Computed values

Within r2SCAN+rVV10, the etch step (*O)SiF3 + HCl(g) → *OH + SiClF3(g) (HCl breaking the last Si-O back bond; once the site has reacted with 2 HF) on amorphous SiO2 slab carrying 4.1 F atoms per nm² of surface (initial coordination shell of the reacting Si: 3 F at 1.56, 1.57 and 1.57 Å plus 1 O at 1.60 Å, scissile bond 1.60 Å, supercell area 1.45 nm²) (remark: one edge is a state of the slab's back; one patch of a glass that a learned potential made; one site of one small amorphous model; the surface is metastable, as it has a lower form) is found to have a highest occupied level of the slab (before the step, relative to vacuum) of -8.70 eV, a lowest unoccupied level of the slab (before the step, relative to vacuum) of -2.14 eV and a highest occupied level of the slab (after the step, with any gaseous product gone, relative to vacuum) of -8.49 eV.